r²SCAN+U run on RbPaVO4 (space group Imma, No. 74) finished: energy of formation = -2.9 eV per atom
r2SCAN run on Fe2RhCu (space group I4/mmm, No. 139) finished: site moments (Fe) = 3.11 μB, site moments (Rh) = 0.80 μB, site moments (Cu) = 0.11 μB
r2SCAN run on SrCuGa3 (space group I4mm) finished: states at the Fermi level = 0.33 per eV per atom
r2SCAN run on MoNiB (space group P21/m, No. 11) finished: states at the Fermi level per eV per atom of its element (Mo 4d) = 0.95, states at the Fermi level per eV per atom of its element (Ni 3d) = 0.69, states at the Fermi level per eV per atom of its element (B 2p) = 0.15
r2SCAN run on MgPtZn11 (space group C2/m) finished: width of hyperbolic range = 0.00 eV, mean interband ε2 from 800 to 2500 nm = 67
r²SCAN+U shifted to the HSE06 gap run on CsCr(AsO4)2 (space group C2/m) finished: calculated onset above band gap = 0.20 eV, onset of direct absorption at 10 per μm = 1.51 eV, direct absorption at 589 nm = 20 per μm, efficiency of an ideal solar cell 0.5 μm thick by direct absorption = 27.0 %
r2SCAN run on Sc8AgGa2 (space group C2/m, No. 12) finished: bulk modulus = 66 GPa
r²SCAN+U run on Ba3MnRu2O9 (space group P-3m1, No. 164) finished: energy above hull = 0.0 meV/atom, density = 6.77 g/cm³
r2SCAN run on Ti2Mn5AlB2 (space group P4/mbm, No. 127) finished: plasma frequency = 2.45 eV, rms Fermi velocity = 2.30 ×10⁵ m/s, resistivity times mean free path = 23.4 ×10⁻¹⁶ Ω m², lowest plasma frequency = 1.35 eV, highest plasma frequency = 3.78 eV, resistivity times mean free path along best axis = 11.1 ×10⁻¹⁶ Ω m²
r²SCAN+rVV10 run on Sc3SeBr4Cl3 (space group P3m1) finished: energy of formation = -2.1 eV per atom
r2SCAN run on Y2Mg3Pd2 (space group C2/m) finished: states at the Fermi level per eV per atom of its element (Y 4d) = 0.84, states at the Fermi level per eV per atom of its element (Pd 4d) = 0.12
r2SCAN run on SrPd4P2 (space group Cmmm) finished: absorption of a small sphere in water (400 to 700 nm) = 22 μm²/μm³, absorption of a small sphere in water (700 to 1350 nm) = 6.6 μm²/μm³
r2SCAN run on Ag2Hf(PO4)2 (space group P-3, No. 147) finished: bulk modulus = 73 GPa
r²SCAN+rVV10 run on C4H8Br2CuN2O4 (space group C2/c) finished: nearest neighbours (H–O) = 0.98 Å, nearest neighbours (H–C) = 1.08 Å, nearest neighbours (N–O) = 1.30 Å, nearest neighbours (Cu–O) = 1.97 Å, nearest neighbours (Cu–Br) = 2.38 Å
r2SCAN run on Rh2VAl (space group I4/mmm, No. 139) finished: permittivity at 633 nm (ε1) = 12, permittivity at 633 nm (ε2) = 29
r²SCAN+rVV10 run on Tl3PmEr2Se6 (space group C2/m, No. 12) finished: energy of formation = -1.6 eV per atom